Simulation summary

Formula; Space group; Case; Method; εs (AMSET input); Effective polar phonon frequency in energy units [meV]
Ag1 Au1 Si1 Te4 Zn1; I-4, no. 82; temperature: 600, bands: hse06, carriers: holes, doping: 19; phonons at Γ and the response to a field (r2SCAN); 15.0; 11
In7 K1 S14 Tl6; R-3, no. 148; temperature: 600, bands: hse06, carriers: electrons, doping: 19; phonons at Γ and the response to a field (r2SCAN); 35.7; 25
As1 Cd1 Sb1; I2_12_12_1, no. 24; temperature: 600, bands: hse06, carriers: holes, doping: 19; phonons at Γ and the response to a field (r2SCAN+rVV10); 22.6; 11
ordered AuIn0.5Ga0.5Te2; Pccm, no. 49; -; phonons at Γ and the response to a field (r2SCAN); 10.5; 19
Ca3 Sb2; Pnma, no. 62; temperature: 900, bands: hse06, carriers: holes, doping: 19; phonons at Γ and the response to a field (r2SCAN); 16.9; 23
Au1 In1 Si1 Te4; I-4, no. 82; temperature: 900, bands: hse06, carriers: electrons, doping: 19; phonons at Γ and the response to a field (r2SCAN); 13.9; 17
As1 Cd1; Pbca, no. 61; temperature: 300, bands: hse06, carriers: holes, doping: 19; phonons at Γ and the response to a field (r2SCAN+rVV10); 27.5; 13
Bi1 In1 Se1; Pnma, no. 62; temperature: 600, bands: hse06, carriers: electrons, doping: 19; phonons at Γ and the response to a field (r2SCAN+rVV10); 16.8; 21
SnGeTe2; P21/m; -; phonons at Γ and the response to a field (r2SCAN+rVV10); 30.3; 17
ordered CdSn0.5Ge0.5O3; R3, no. 146; temperature: 300, bands: hse06, carriers: electrons, doping: 19; phonons at Γ and the response to a field (r2SCAN); 12.4; 59
TlInS2-III; P6_3/mmc, no. 194; temperature: 600, bands: hse06, carriers: electrons, doping: 19; phonons at Γ and the response to a field (r2SCAN); 38.1; 27
Au1 Be1 Cu1 Ge1 Te4; I-4, no. 82; temperature: 600, bands: hse06, carriers: electrons, doping: 19; phonons at Γ and the response to a field (r2SCAN+rVV10); 16.9; 21